First-principles data

MnFeGa<sub>2</sub> (P4/mmm, #123) | the study of a magnetic slab (r²SCAN) | increase in the most magnetic element's local moment at the surface: 0.43 μ_B